Cu2AgCo (P-6m2), (11-20) facet, 6.5 Å thick by DFT (PBEsol) → net magnetic moment 0.4 μB per atom